Computed values

Formula  Case  Functional  Remark  Reaction energy including product desorption [eV]  Surface reaction energy excluding product desorption [eV]  Desorption energy of the volatile product [eV]
otherwise H-covered Si(110)  reaction GeH3* + H* → GeH2* + H2(g) (elimination from an adsorbed fragment; the group's H leaves with the other site's H) at two bonded surface atoms (Ge-GeH3 and Ge-H), 1.25 nm² cell  RPBE//r2SCAN+rVV10  not checked against measurements; the path's product lies well above the lowest  1.40  1.43  -0.03